Simulation summary

berndtite (stannic sulfide) (space group P-3m1), under biaxial strain of +1% in the (0001) plane
functional: PBEsol+D3(BJ)
mean atomic volume: 21.2 Å³/atom